With HISS, we obtain for CaTiF<sub>6</sub> (001) (Fm-3m, no. 225) (16.5 Å film) an E<sub>vac</sub> − E<sub>VBM</sub> of 11.96 eV.
Calculations on NaMoO<sub>3</sub>F (010) (P2<sub>1</sub>/m, no. 11) (3.7 Å film) with LDA yield an E<sub>vac</sub> − E<sub>VBM</sub> of 8.33 eV.